First-principles data

r2SCAN meta-GGA gives Ca3Au2Ge4 [C2/m] a Drude plasma frequency of 3.35 eV, a Fermi velocity vF (rms) of 5.02 ×10⁵ m/s, an interconnect figure of merit ρλ of 23.4 ×10⁻¹⁶ Ω m², a minimum plasma energy ħω_p of 2.28 eV, a plasma frequency along the direction where it is highest of 4.28 eV and a resistivity × MFP along the best axis of 14.8 ×10⁻¹⁶ Ω m².

r2SCAN meta-GGA gives Ir2Al3 [P-3m1] a Drude plasma frequency of 5.91 eV, a Fermi velocity vF (rms) of 6.08 ×10⁵ m/s, an interconnect figure of merit ρλ of 9.54 ×10⁻¹⁶ Ω m², a minimum plasma energy ħω_p of 4.95 eV, a plasma frequency along the direction where it is highest of 6.34 eV and a resistivity × MFP along the best axis of 8.42 ×10⁻¹⁶ Ω m².